{"compound": "amorphous Al2O3 with 7.2 OH per nm²", "system": "reaction O-H* + SiHCl3 → O-SiCl3* + H2, 1.11 nm² cell", "method": "ωB97M-V//r2SCAN+rVV10", "remark": "r2SCAN+rVV10 missed its lab check on barriers; a higher saddle may lie on the way; includes a surface proton's move; one patch of a glass that a learned potential made; other bonds change too; the slab has a lower form", "ΔE‡ (from the adsorbed state) [eV]": 0.89}
{"compound": "individual Pt atom on the (0001) surface of Ti", "method": "transition-state theory on r2SCAN+rVV10 with PBEsol's prefactor", "remark": "this method missed its lab check on barriers", "surface-diffusion hop rate per path, lowest-barrier direction, 25 °C [s⁻¹]": 1.7e+09, "surface-diffusion hop rate per path, lowest-barrier direction, 100 °C [s⁻¹]": 7.1e+09, "surface-diffusion hop rate per path, lowest-barrier direction, 250 °C [s⁻¹]": 3.7e+10, "surface-diffusion hop rate per path, lowest-barrier direction, 400 °C [s⁻¹]": 9.3e+10}
{"compound": "otherwise clean adatom-reconstructed Si(111)-2×2 surface", "system": "reaction CH3* + H* → CH4(g) (recombinative desorption) at an adatom and the nearest rest atom (Si-CH3 and Ge-H), surface supercell of 1.54 nm²", "method": "transition-state theory on rev-vdW-DF2//r2SCAN+rVV10", "remark": "r2SCAN+rVV10 missed its lab check on barriers", "lg(k/s⁻¹) at 400 °C": -5.3, "lg(k/s⁻¹) at 600 °C": -0.5, "lg(k/s⁻¹) at 800 °C": 2.6, "lg(k/s⁻¹) at 1000 °C": 4.7}
{"compound": "clean GaAs(110)", "system": "Cl atom (bonded to Mo; one of 2 alike) of intact adsorbed MoO2Cl2, θ = 0.74 nm⁻²", "method": "r2SCAN+rVV10", "chlorine–molybdenum bond length [Å]": 2.35, "Δz above the uppermost heavy atom of the adsorbate-free surface [Å]": 2.9}
{"compound": "diamond cubic Si", "system": "defect pair of a platinum substitutional and an oxygen interstitial, charge -1, spin 1/2, about Cs symmetry, nucleus: Si with 1 Pt at 2.34 Å and 3 Si at 2.34 to 2.36 Å, 2.34 Å from the atom with the most spin, mean of 2 alike", "method": "PBEsol on HSE06 geometries", "remark": "not a gapped ground state in this method; sensitive to the k-mesh", "local spin population from Voronoi analysis [electrons]": 0.075}
{"compound": "the gas-phase reaction Y(NMe2)3 → YH(NMe2)2 + MeN=CH2", "method": "transition-state theory on PBE0-D3(BJ)", "remark": "not checked against measurements; the saddle lies below the separated products", "common logarithm of the unimolecular rate coefficient in the high-pressure limit (s⁻¹), 200 °C": -2.9, "common logarithm of the unimolecular rate coefficient in the high-pressure limit (s⁻¹), 300 °C": 1.0, "common logarithm of the unimolecular rate coefficient in the high-pressure limit (s⁻¹), 400 °C": 3.6}
{"compound": "gas-phase dissociation GaMe2(SiH3) → GaMe(SiH3) + CH3", "method": "B2GP-PLYP-D3(BJ)//ωB97X-D3(BJ)", "remark": "not checked against measurements", "bond cleavage energy at 0 K [eV]": 3.08}
{"compound": "oxidation of the germanium–hydrogen bond of Ge(OH)3-H with H2O2 in aqueous medium", "system": "multistep oxidation in 1 M etchant with 3 extra explicit solvent waters", "method": "PBE0-D3(BJ)/SMD//B3LYP-D4", "remark": "this method missed its lab check; the change with temperature is unreliable; ωB97M-V's barriers for Ge and SiGe are far above those from measured etch rates", "log10 of the pseudo-first-order Eyring rate constant per bond in s⁻¹ at 80 °C and 1 mol/L etchant": -7.2}
{"compound": "Mo5Si3", "space_group": "I4/mcm, No. 140", "system": "off-center N on the Si site, the 8h Si site", "method": "LAK + defect scattering theory", "remark": "not checked against measurements", "Δρ0,avg/c in the dilute limit [μΩ cm per at.%]": 42.0}
{"compound": "coincidence interface of Si-terminated CoSi2(111) with β-Si3N4(0001)", "system": "4:1 surface unit cells, twist angle 0°, in-plane strain in Si3N4 of -1.2% and -1.2%", "method": "r2SCAN+rVV10", "remark": "not checked against measurements; an idealized interface", "work of separation on the CoSi2 side of the interface, with the CoSi2 interfacial layer left behind [J/m²]": 3.60}
{"compound": "Mn at the coincidence interface of Cu(111) with O-terminated α-quartz SiO2(0001)", "system": "one solute atom per 0.66 nm², matched at 4:1 surface cells, rotated by 0°, SiO2 strained by 2.8% and 2.8%", "method": "RPBE", "remark": "the same calculation in r2SCAN missed its lab check; an idealized interface, with no sites tried inside the SiO2; the fracture surfaces are metastable; the conductor would break within itself first; the bare oxygen-rich face may have a lower form", "Rice-Wang change in work of separation per solute atom, solute on the Cu fracture surface (negative if embrittling) [eV]": 0.95}
{"compound": "Hf0.5Zr0.5O2:Ti (Pca2₁, Ti on 6.25% of cation sites)", "system": "single-domain (001) epitaxial film at -3% in-plane biaxial strain, single Hf15Zr15Ti2O64 SQS, 1 ∥ long axis, 3 ∥ polarization defined relative to the fluorite phase", "method": "r2SCAN", "remark": "not checked against measurements", "stiffness tensor element c11 [GPa]": 474, "stiffness tensor element c22 [GPa]": 404, "stiffness tensor element c33 [GPa]": 429, "stiffness tensor element c23 [GPa]": 162, "stiffness tensor element c13 [GPa]": 142, "stiffness tensor element c12 [GPa]": 212}
{"compound": "decomposition of the CoI adsorbate to Co and I adatoms on silicon-terminated CoSi2(111)", "method": "r2SCAN+rVV10//rev-vdW-DF2", "remark": "the same calculation in rev-vdW-DF2 missed its lab check", "activation energy (Ea) relative to the adsorbed reactant state [eV]": 0.31}
{"compound": "MnP-type NiSi", "space_group": "Pnma, No. 62", "system": "defect pair of arsenic on the silicon site and a silicon vacancy, at the global minimum of its migration energy profile", "method": "RPBE", "remark": "not checked against measurements", "minimum principal component of the elastic dipole tensor (positive = expansive) [eV]": -4.4, "middle principal value of the elastic dipole tensor Pij (positive = expands the crystal) [eV]": -2.0, "P1 (elastic dipole principal values ordered P1 ≥ P2 ≥ P3, positive for dilatation of the crystal) [eV]": 2.5}
{"compound": "single Au adatom at a close-packed step of Cu(100)", "method": "RPBE", "step attachment energy at the ascending step edge, relative to the terrace (negative if bound to the step) [eV]": -0.198}
{"compound": "the gas-phase dissociative electron attachment e⁻ + GaH(NMe3) → GaH⁻ + NMe3", "method": "B2GP-PLYP-D3(BJ)//ωB97X-D3(BJ)", "remark": "not checked against measurements", "reaction threshold energy from thermochemistry at 0 K [eV]": 0.59}